A (101) film of Ti2Pd (about 12 Å thick, with Hf for the outermost Ti) was studied in DFT (PBEsol), where its work function equals 3.3 eV.